Simulation summary

Crystal  Space group  Functional  Result
SrRhAtO6  P312  r2SCAN  electron density-of-states effective mass 2.4 m₀; Nc at 300 K 9.1e+19 cm⁻³; gap to the next-higher conduction band 2.22 eV; effective hole mass 3.3 m₀; effective hole mass for density of states calculations 7.0 m₀; 300 K effective density of valence-band states NV 4.6e+20 cm⁻³
K2Pb2US6  C2/m  r2SCAN+rVV10  electron density-of-states effective mass 33 m₀; Nc at 300 K 4.7e+21 cm⁻³; gap to the next-higher conduction band 0.23 eV; effective hole mass 1.0 m₀; effective hole mass for density of states calculations 3.1 m₀; 300 K effective density of valence-band states NV 1.4e+20 cm⁻³
Cu6TaNbSe8  F-43m  r2SCAN  electron density-of-states effective mass 2.7 m₀; Nc at 300 K 1.1e+20 cm⁻³; gap to the next-higher conduction band 0.29 eV; effective hole mass 0.82 m₀; effective hole mass for density of states calculations 1.9 m₀; 300 K effective density of valence-band states NV 6.4e+19 cm⁻³
K2Ca(SO4)2·H2O  P2_1/m  r2SCAN  electron density-of-states effective mass 0.55 m₀; Nc at 300 K 1e+19 cm⁻³; gap to the next-higher conduction band 1.49 eV; effective hole mass 26 m₀; effective hole mass for density of states calculations 14 m₀; 300 K effective density of valence-band states NV 1.4e+21 cm⁻³
Cs2CaF4  I4/mmm  r2SCAN  electron density-of-states effective mass 0.48 m₀; Nc at 300 K 8.4e+18 cm⁻³; gap to the next-higher conduction band 0.60 eV; effective hole mass 4.6 m₀; effective hole mass for density of states calculations 15 m₀; 300 K effective density of valence-band states NV 1.5e+21 cm⁻³
CeZrN2Te  P21/m  r2SCAN  electron density-of-states effective mass 18 m₀; Nc at 300 K 1.9e+21 cm⁻³; gap to the next-higher conduction band 0.00 eV; effective hole mass 0.61 m₀; effective hole mass for density of states calculations 0.90 m₀; 300 K effective density of valence-band states NV 2.1e+19 cm⁻³
C15H18BrNO3  P2_1  r2SCAN+rVV10  electron density-of-states effective mass 22 m₀; Nc at 300 K 2.6e+21 cm⁻³; gap to the next-higher conduction band 0.00 eV; effective hole mass 8.2 m₀; effective hole mass for density of states calculations 5.1 m₀; 300 K effective density of valence-band states NV 2.9e+20 cm⁻³
Na3In3SnS8  R-3m  r2SCAN  electron density-of-states effective mass 0.50 m₀; Nc at 300 K 9e+18 cm⁻³; gap to the next-higher conduction band 0.37 eV; effective hole mass 0.95 m₀; effective hole mass for density of states calculations 6.4 m₀; 300 K effective density of valence-band states NV 4.1e+20 cm⁻³
BaHfGe2O7  C2  r2SCAN  electron density-of-states effective mass 0.44 m₀; Nc at 300 K 7.4e+18 cm⁻³; gap to the next-higher conduction band 1.52 eV; effective hole mass 2.4 m₀; effective hole mass for density of states calculations 3.8 m₀; 300 K effective density of valence-band states NV 1.8e+20 cm⁻³
Sr3RhAmO6  R-3c  r2SCAN  electron density-of-states effective mass 27 m₀; Nc at 300 K 3.5e+21 cm⁻³; CB1–CB2 separation within the CBM spin channel 0.86 eV; effective hole mass for density of states calculations 26 m₀; 300 K effective density of valence-band states NV 3.2e+21 cm⁻³; E(VB) − E(VB−1) in the spin channel of the valence-band maximum 0.00 eV
RbBiGeS4  P21/c  r2SCAN+rVV10  electron density-of-states effective mass 0.83 m₀; Nc at 300 K 1.9e+19 cm⁻³; gap to the next-higher conduction band 0.00 eV; effective hole mass 2.4 m₀; effective hole mass for density of states calculations 5.9 m₀; 300 K effective density of valence-band states NV 3.6e+20 cm⁻³
Rb2NaGaCl6  P-3m1  r2SCAN+rVV10  electron density-of-states effective mass 0.72 m₀; Nc at 300 K 1.5e+19 cm⁻³; gap to the next-higher conduction band 2.41 eV; effective hole mass 2.6 m₀; effective hole mass for density of states calculations 2.8 m₀; 300 K effective density of valence-band states NV 1.2e+20 cm⁻³
Ba2LaNbO6  C2/m  r2SCAN  electron density-of-states effective mass 1.3 m₀; Nc at 300 K 3.8e+19 cm⁻³; gap to the next-higher conduction band 0.43 eV; effective hole mass 2.8 m₀; effective hole mass for density of states calculations 8.9 m₀; 300 K effective density of valence-band states NV 6.7e+20 cm⁻³
N2H3I3  P21/m  r2SCAN+rVV10  electron density-of-states effective mass 1.1 m₀; Nc at 300 K 2.8e+19 cm⁻³; gap to the next-higher conduction band 1.29 eV; effective hole mass 0.67 m₀; effective hole mass for density of states calculations 0.72 m₀; 300 K effective density of valence-band states NV 1.5e+19 cm⁻³
Cr4Zr3NbF24  Pm  r2SCAN+U  electron density-of-states effective mass 12 m₀; Nc at 300 K 1.1e+21 cm⁻³; CB1–CB2 separation within the CBM spin channel 0.12 eV; effective hole mass for density of states calculations 13 m₀; 300 K effective density of valence-band states NV 1.2e+21 cm⁻³; E(VB) − E(VB−1) in the spin channel of the valence-band maximum 0.16 eV
Fe15O16  C2/m  r2SCAN+U  electron density-of-states effective mass 5.7 m₀; Nc at 300 K 3.4e+20 cm⁻³; CB1–CB2 separation within the CBM spin channel 0.01 eV; exchange splitting between the conduction band minima of the two spin channels 0.25 eV; effective hole mass 14 m₀; effective hole mass for density of states calculations 13 m₀
Ba2TaN3  C2/c  r2SCAN  electron density-of-states effective mass 1.3 m₀; Nc at 300 K 3.9e+19 cm⁻³; gap to the next-higher conduction band 0.13 eV; effective hole mass 3.3 m₀; effective hole mass for density of states calculations 5.0 m₀; 300 K effective density of valence-band states NV 2.8e+20 cm⁻³
Ba2HOI  C2/m  r2SCAN+rVV10  electron density-of-states effective mass 1.5 m₀; Nc at 300 K 4.6e+19 cm⁻³; gap to the next-higher conduction band 0.65 eV; effective hole mass 3.0 m₀; effective hole mass for density of states calculations 5.5 m₀; 300 K effective density of valence-band states NV 3.2e+20 cm⁻³
Li4SBr2  P4122  r2SCAN  electron density-of-states effective mass 0.42 m₀; Nc at 300 K 6.8e+18 cm⁻³; gap to the next-higher conduction band 1.42 eV; effective hole mass 4.6 m₀; effective hole mass for density of states calculations 4.0 m₀; 300 K effective density of valence-band states NV 2e+20 cm⁻³
Ba3Sc4O9  R-3m  r2SCAN  electron density-of-states effective mass 4.7 m₀; Nc at 300 K 2.5e+20 cm⁻³; gap to the next-higher conduction band 0.37 eV; effective hole mass 1.4 m₀; effective hole mass for density of states calculations 1.5 m₀; 300 K effective density of valence-band states NV 4.6e+19 cm⁻³
Hg2Pt3O8  R-3m  r2SCAN  electron density-of-states effective mass 0.40 m₀; Nc at 300 K 6.4e+18 cm⁻³; gap to the next-higher conduction band 1.08 eV; effective hole mass 3.1 m₀; effective hole mass for density of states calculations 4.6 m₀; 300 K effective density of valence-band states NV 2.5e+20 cm⁻³
PbYCuSe2S  Cmcm  r2SCAN  electron density-of-states effective mass 2.5 m₀; Nc at 300 K 9.9e+19 cm⁻³; gap to the next-higher conduction band 0.00 eV; effective hole mass 1.8 m₀; effective hole mass for density of states calculations 4.2 m₀; 300 K effective density of valence-band states NV 2.1e+20 cm⁻³
MgCo3P8O24  C2  r2SCAN+U  electron density-of-states effective mass 21 m₀; Nc at 300 K 2.5e+21 cm⁻³; CB1–CB2 separation within the CBM spin channel 0.00 eV; effective hole mass for density of states calculations 18 m₀; 300 K effective density of valence-band states NV 2e+21 cm⁻³; E(VB) − E(VB−1) in the spin channel of the valence-band maximum 0.00 eV
C6H10CoO6  C2/c  r2SCAN+U+rVV10  electron density-of-states effective mass 15 m₀; Nc at 300 K 1.4e+21 cm⁻³; CB1–CB2 separation within the CBM spin channel 0.00 eV; effective hole mass 20 m₀; effective hole mass for density of states calculations 17 m₀; 300 K effective density of valence-band states NV 1.7e+21 cm⁻³
C4H16CaCl2N8O4  P21/c  r2SCAN+rVV10  electron density-of-states effective mass 0.99 m₀; Nc at 300 K 2.5e+19 cm⁻³; gap to the next-higher conduction band 0.13 eV; effective hole mass 7.0 m₀; effective hole mass for density of states calculations 7.8 m₀; 300 K effective density of valence-band states NV 5.5e+20 cm⁻³
C14H9IN2  P-1  r2SCAN+rVV10  electron density-of-states effective mass 5.0 m₀; Nc at 300 K 2.8e+20 cm⁻³; gap to the next-higher conduction band 0.01 eV; effective hole mass 34 m₀; effective hole mass for density of states calculations 12 m₀; 300 K effective density of valence-band states NV 1.1e+21 cm⁻³
NbVIr2Ge2  Pm  r2SCAN  electron density-of-states effective mass 0.51 m₀; Nc at 300 K 9e+18 cm⁻³; gap to the next-higher conduction band 0.06 eV; effective hole mass 0.80 m₀; effective hole mass for density of states calculations 1.2 m₀; 300 K effective density of valence-band states NV 3.3e+19 cm⁻³
NaBi2RhO6  R3  r2SCAN  electron density-of-states effective mass 3.8 m₀; Nc at 300 K 1.9e+20 cm⁻³; gap to the next-higher conduction band 1.85 eV; effective hole mass 1.6 m₀; effective hole mass for density of states calculations 7.9 m₀; 300 K effective density of valence-band states NV 5.5e+20 cm⁻³
layered perovskite K2La2Ti3O10  -  r2SCAN  electron density-of-states effective mass 1.2 m₀; Nc at 300 K 3.2e+19 cm⁻³; gap to the next-higher conduction band 0.38 eV; effective hole mass 3.3 m₀; effective hole mass for density of states calculations 8.1 m₀; 300 K effective density of valence-band states NV 5.8e+20 cm⁻³
lanthanum orthoferrite  Imma  r2SCAN+U  electron density-of-states effective mass 18 m₀; Nc at 300 K 1.9e+21 cm⁻³; CB1–CB2 separation within the CBM spin channel 0.00 eV; effective hole mass 0.92 m₀; effective hole mass for density of states calculations 1.7 m₀; 300 K effective density of valence-band states NV 5.8e+19 cm⁻³
Y2ZnRhO6  P2_1/c  r2SCAN  electron density-of-states effective mass 17 m₀; Nc at 300 K 1.8e+21 cm⁻³; CB1–CB2 separation within the CBM spin channel 0.00 eV; effective hole mass 6.6 m₀; effective hole mass for density of states calculations 11 m₀; 300 K effective density of valence-band states NV 9.5e+20 cm⁻³
KCuF6  R-3m  r2SCAN  electron density-of-states effective mass 9.3 m₀; Nc at 300 K 7.1e+20 cm⁻³; gap to the next-higher conduction band 0.20 eV; effective hole mass 5.3 m₀; effective hole mass for density of states calculations 13 m₀; 300 K effective density of valence-band states NV 1.1e+21 cm⁻³